{"compound": "amorphous SiO2 surface with OSiMe3 and OH coverages of 2.1 and 2.1 nm⁻², respectively", "system": "etch step (*O)3Si(OH) + H2O(g) → (*O)2Si(OH)2 + *OH (H2O breaking the Si-O back bond), Si center with Si-O distances of 1.60, 1.61, 1.62 and 1.65 Å before reaction, 1.65 Å bond cleaved, 1.45 nm² simulation cell", "method": "HSE06-D3(BJ)//r2SCAN+rVV10 with a CCSD(T) cluster correction", "remark": "r2SCAN+rVV10 missed its lab check on barriers; a higher saddle may lie on the way; one patch of a glass that a learned potential made; one site of one small amorphous model", "barrier height ΔE‡ above the adsorbed pre-reaction complex [eV]": 1.65, "saddle-point energy relative to the separated-reactant asymptote [eV]": 1.19, "reverse barrier [eV]": 1.19}
{"compound": "H-terminated Si(100)-(2×1), one H per dimer atom", "system": "etch step Cl2(g) → Cl (on a further Si) + Cl (on the site's own Si and its neighbour Si), with the surface's Si-Si parted (the first reaction of Cl2 near the Si-H end group's bond of (*Si)2(*SiH)SiH), cell area 1.18 nm²", "method": "rev-vdW-DF2//r2SCAN+rVV10", "remark": "r2SCAN+rVV10 missed its lab check on barriers; another bond may react more easily", "barrier height measured from the adsorbed state [eV]": 0.27, "saddle-point energy relative to the separated reactants [eV]": -0.02, "reverse barrier [eV]": 1.52, "highest overall barrier between any state and a later state on the energy profile [eV]": 0.27}